Calculated properties

The reaction O-H* + O-Ga(OH)2* → (O)2Ga(OH)* + H2O (condensation; following O-H* + GaMe3 → O-GaMe2* + CH4 and then O-GaMe2* + H2O → O-GaMe(OH)* + CH4 and then O-GaMe(OH)* + H2O → O-Ga(OH)2* + CH4; the grafted Ga is bonded to one O and one OH of the surface) on hydroxylated α-Al2O3(0001), with 15.3 bridging OH per nm² (simulation cell of area 1.37 nm²) was studied in r2SCAN+rVV10, where its H-O distance at the transition state (a bond that the reaction forms) equals 1.21 Å, its O-H distance at the transition state (a bond that the reaction breaks) equals 1.23 Å, its Ga-O distance at the transition state (a bond that the reaction breaks) equals 2.00 Å and its lower bound on the transition state's imaginary frequency equals 818 cm-1.